- Ba(BrO3)2 in C2/c: r²SCAN ρ_calc 3.99 g/cc, crystal binding energy relative to isolated atoms 3.16 eV atom⁻¹
- CoErH6 in R-3m: r²SCAN ρ_calc 6.52 g/cc, energy relative to competing phases 66 meV/atom
- Mo2Ta2C3 in C2/m: r²SCAN ρ_calc 11.74 g/cc, energy relative to competing phases 44 meV/atom, crystal binding energy relative to isolated atoms 7.55 eV atom⁻¹, DOS(EF) 0.40 per eV per atom
- CoCrB3 in Cmcm: r²SCAN ρ_calc 6.20 g/cc, energy relative to competing phases 6 meV/atom, crystal binding energy relative to isolated atoms 5.65 eV atom⁻¹, DOS(EF) 0.35 per eV per atom
- InZnAgF6 in R3: r2SCAN+rVV10 ρ_calc 5.30 g/cc, energy relative to competing phases 41 meV/atom, crystal binding energy relative to isolated atoms 3.79 eV atom⁻¹
- HfSiSe in P4/nmm: r²SCAN ρ_calc 8.23 g/cc, energy relative to competing phases -38 meV/atom, crystal binding energy relative to isolated atoms 5.65 eV atom⁻¹, DOS(EF) 0.16 per eV per atom; vs experiment: density 8.65 g/cm³ (tetragonal, X-ray density)
- Zr3Sm2O9 in P-1: r²SCAN ρ_calc 6.62 g/cc, energy relative to competing phases 27 meV/atom
- W2BiTlO8 in C2/c: r2SCAN+rVV10 ρ_calc 9.18 g/cc, energy relative to competing phases -17 meV/atom, crystal binding energy relative to isolated atoms 5.76 eV atom⁻¹